Calculated properties

- W5Ir4Ni in P4/mmm, (101) surface, 10.8 Å film: r²SCAN surface energy 3.4 J/m²
- Ge1 Si1 Zr1 in Pm: SevenNet-l3i5 (machine-learned potential) VRH shear modulus G 59.03 GPa, modulus of elasticity (Hill average) 151.4 GPa, mixing energy relative to ZrSi2 and ZrGe2 in the Cmcm structure 26.00 meV per atom, VRH Poisson's ratio 0.282, polycrystalline longitudinal sound velocity 5.692 km/s, S-wave velocity of the polycrystalline material 3.136 km/s
- Cu2 O2 Sr1 in I41/amd, Ir incorporated on the Sr sublattice, 25% Ir: HSE calculated gap between the highest occupied and lowest unoccupied levels 0.000 eV, total magnetization of the cell 3 Bohr magnetons, largest on-site spin moment 1.667 Bohr magnetons
- Co1 Pd1 Zn6 in P4/mmm, neutral Co vacancy, 32-atom cell, from the pure elements: HSE (remark: doubtful: it includes the strain energy of another functional's geometry) energy of formation -0.6 eV
- Al1 Cu2 Fe1 O4 in P-3m1, (10-10) surface plane, 7.3 Å film: HSE largest on-site spin moment 4.138 Bohr magnetons
- Au4 Cu3 In1 Sn4 in C2/m, (100) surface plane, 19.9 Å film: HSE (remark: doubtful: it includes the strain energy of another functional's geometry) surface energy 0.6 J/m²
- Mn1 Rh2 Zr1 in P4/mmm, neutral Rh vacancy, 32-atom cell, from the pure elements: MACE-MPA-0 (machine-learned potential) (remark: not the ground state) energy of formation 2.1 eV
- Cu5 Ni1 Pt2 in Pmmm: r²SCAN density of states within about 0.4 eV of the Fermi energy 0.821 states/eV per atom
- Ge6 Ti5 Zr5 in Amm2, neutral Ge on the Ti site (8-fold site), 32-atom cell: HSE density of states within about 0.4 eV of the Fermi energy 0.412 states/eV per atom
- MgAuCu2 in I4/mmm, (100) surface, 5.8 Å film: HSE calculated energy gap 0.0 eV
- Fr12Ga17Sn in Cm: GGA-PBEsol calculated gap between the highest occupied and lowest unoccupied levels 0.000 eV
- Hg1 S2 Sn1 in R-3m: PET-OMAD-S (machine-learned potential) VRH shear modulus G 13.70 GPa, modulus of elasticity (Hill average) 34.83 GPa, C11 85.48 GPa, C12 24.96 GPa, C13 10.36 GPa, C33 21.45 GPa
- BaOsCoO6 in P312, (11-20) surface, 7.6 Å film: PBEsol+U magnetic moment per atom 0.3 μB/atom
- Ru1 Sc2 Sn1 in P4/mmm: HSE03 (remark: doubtful) density of states within about 0.2 eV of the Fermi energy 0.276 states/eV per atom
- Ta3Sn in Pm-3n, Bi substituting for Ta, 1 in 24: HSE (remark: doubtful: it includes the strain energy of another functional's geometry) energy of substitution 1.6 eV
- Ag1 Zn4 in C2/m, (001) surface plane, 11.6 Å film: HSEsol density of states within about 0.2 eV of the Fermi energy 0.209 states/eV per atom
- OsO2Cl2 in I4/mmm, sheet, 1 layer: HSE06+D3(BJ) (remark: doubtful) magnetic moment per atom 0.2 μB/atom
- Au3 Bi1 Sn2 in P21/m, (010) surface plane, 4.2 Å film: GGA-PBEsol density of states within about 0.2 eV of the Fermi energy 0.407 states/eV per atom
- Ac4 Br1 Ge4 I3 Mg4 in Pm: rev-vdW-DF2 E_form -1.1 eV atom⁻¹
- Ni1 V8 in I4/mmm: r²SCAN density of states within about 0.2 eV of the Fermi energy 0.970 states/eV per atom, VRH shear modulus G 57.27 GPa, modulus of elasticity (Hill average) 156.8 GPa, C11 306.6 GPa, C12 152.4 GPa, C13 145.8 GPa
- Ca1 Cu1 O2 in P4/mmm: vdW-DF-cx density of states within about 0.4 eV of the Fermi energy 0.193 states/eV per atom
- Ti3SiC in Pnma, (001) surface, 5.9 Å film: N12 (remark: doubtful: it includes the strain energy of another functional's geometry) surface energy 2.7 J/m²
- C1 W2, (11-20) film, about 10 Å thick, with Mo for the outermost W: GGA-PBEsol calculated energy gap 0.0 eV
- Au3 Ca2 Ga4 In1 in P-4m2, Zn incorporated on the In sublattice, 1 in 4: HSE energy of substitution 0.1 eV
- rock-salt ZrN in Fm-3m, Cr substituting for Zr, 3.7% Cr: PBEsol+DMFT largest long-lived d-shell local moment in the paramagnetic state 2.569 Bohr magnetons, largest instantaneous d-shell magnetic moment 2.841 Bohr magnetons
- Ba1 O5 Sr4 in C2/m: MACE-MPA-0 (machine-learned potential) VRH shear modulus G 50.83 GPa, modulus of elasticity (Hill average) 125.9 GPa, VRH Poisson's ratio 0.239, polycrystalline longitudinal sound velocity 5.377 km/s, S-wave velocity of the polycrystalline material 3.149 km/s, Θ_D (elastic) 393.8 K
- Al1 N7 Sc6 in R-3: r²SCAN lattice constant a 8.314 angstrom, cell parameter along the c axis 7.700 angstrom
- Ga2 La1 Pt1, (001) film, about 9 Å thick (on the ordered crystal's own axes), with Sn for the outermost Ga: HSE electron work function 4.3 eV
- Ag3 Ge1 Pd12 in P4/mmm, neutral Ge on the Pd site (site 1 of 5), 32-atom cell: r²SCAN average outward breathing displacement of the defect's nearest neighbours -0.041 angstrom, maximum host-atom displacement 0.063 angstrom
- O4 Sb1 V1 in I41md, neutral Sb vacancy, 24-atom cell: HSE calculated gap between the highest occupied and lowest unoccupied levels 1.087 eV, total magnetization of the cell 3 Bohr magnetons, largest on-site spin moment 0.930 Bohr magnetons
- Hg2ZnSeTe2 in Cm, (010) surface, 6.6 Å film: MS1 E_vac − E_CBM 4.1 eV
- Na1 O6 Pb2 Sc1 in R3, neutral Pb vacancy (site 1 of 2), 30-atom cell, from the pure elements: MACE-MPA-0 (machine-learned potential) energy of formation 6.9 eV